Simulation summary

formula	symmetry	case	method	remark	result
ScHfAu4Si2	Amm2	-1.6% biaxial strain in the (001) plane	SevenNet-l3i5 (machine-learned potential)	-	V/N 18 Å3/atom
tetragonal CaCrNiAs₂	I-4m2	spiral order, spins rotating in 120° steps	GGA-PBEsol	-	cell length a 3.896 Å; lattice parameter c 11.16 Å; crystallographic density Dx 5.895 g/cc; mean nearest-neighbour (NN) spacing 2.503 Å
Ge2Sn3ZnO6	P4mm	-	r2SCAN+rVV10	-	cell length a 3.738 Å; lattice parameter c 13.46 Å; crystallographic density Dx 5.849 g/cc; mean nearest-neighbour (NN) spacing 2.090 Å; minimum distance from Ge to its nearest neighbors 2.091 Å; longest Ge–X distance (X = first-shell neighbor) 2.099 Å
monoclinic Sr₂CrNbO₆	C2/m	spins antiparallel between neighbouring (001) planes	GGA-PBEsol	-	maximum spin magnetic moment on a single atom 2.532 Bohr magnetons; E − E(FM start) -74.16 meV per Cr atom
tetragonal CaZn₂As₂	P4/nmm	-	WC+SOC	doubtful	N(E) within ~0.2 eV of EF 0.260 states/eV per atom
orthorhombic MgHgSeTe	Pmm2	-	GGA-PBEsol	-	harmonic mean of the directional hole effective masses 0.148 m_0
tetragonal HoLa₂O₄Cl	P4/mmm	-	Hartree-Fock	-	maximum spin magnetic moment on a single atom 4.011 Bohr magnetons
hexagonal NbNi₆Ge₆	P6/mmm	-	HSE06 hybrid DFT	-	V/N 13 Å3/atom
monoclinic CsRbNa₂Cd₂O₄	C2	biaxial ε∥ = +1.2%, (001) plane	PET-OMat-S (machine-learned potential)	-	V/N 20 Å3/atom
PbZnSe2	R-3m	at 1.5 GPa	optB88-vdW	-	N(E) within ~0.2 eV of EF 0.052 states/eV per atom
tetragonal Y₂CoNi	P4/mmm	-	r2SCAN meta-GGA	-	N(E) within ~0.2 eV of EF 0.498 states/eV per atom; average Fermi velocity 5.382 10⁵ m/s; spin polarization near EF 28.94 %; Voigt–Reuss–Hill shear modulus 47.11 GPa; E_VRH 118.7 GPa; elastic stiffness coefficient c11 166.2 GPa
tetragonal La₃AgN₃	P4/mmm	-	DFT-LDA	doubtful: it includes the strain energy of another functional's geometry	enthalpy of formation -1.3 eV atom⁻¹
rhombohedral La₄NiAg₂Ga	R-3m	-	SevenNet-l3i5 (machine-learned potential)	-	bulk modulus 50 GPa
SrZnSn	P-6m2	on the lattice of SrAgSn	r2SCAN meta-GGA	-	calculated VBM–CBM gap 0.0 eV
tetragonal Zn₄P₂BrCl	I-4	-	MACE-MPA-0 (machine-learned potential)	-	enthalpy of formation -0.5 eV atom⁻¹
tetragonal SrAgAs	I4₁md	-	GGA-PBEsol	-	N(E) within ~0.2 eV of EF 0.195 states/eV per atom; Voigt–Reuss–Hill shear modulus 26.33 GPa; E_VRH 68.60 GPa; total-energy difference E − E_P-6m2 19.76 meV atom⁻¹; ν (Hill average) 0.302; vL (polycrystal) 3.914 km/s
H4FeO2Br2	C2/m	spins parallel	GGA-PBEsol	-	calculated VBM–CBM gap 0.0 eV
trigonal Ru₂Co₅Ni₃	P3m1	-	GGA-PBEsol	-	V/N 11 Å3/atom
rhombohedral Sc₂Ir₃Pb₂	R3m	-	GGA-PBEsol	-	calculated VBM–CBM gap 0.0 eV
trigonal Ga₇AlTeSe₇	P3m1	uniaxially strained by +0.5% along [1-100]	r2SCAN+D3(BJ)	-	strain energy 0.142 meV atom⁻¹; longitudinal stress in uniaxial tension (+) or compression (−) 0.432 GPa
trigonal Cr₂BiTe₆	P-31m	spins antiparallel between neighbouring (0001) planes	GGA-PBEsol	-	net spin moment 0.0 μB per atom
trigonal NbMo₃Se₅Te₃	P3m1	-	BEEF-vdW	-	net spin moment 0.1 μB per atom
Hg2Mg4S2Te3Se	Cm	-	GGA-PBEsol	-	calculated VBM–CBM gap 0.3 eV
tetragonal Ta₂Ni₂Al	P4/mbm	-	GGA-PBEsol	-	N(E) within ~0.2 eV of EF 0.598 states/eV per atom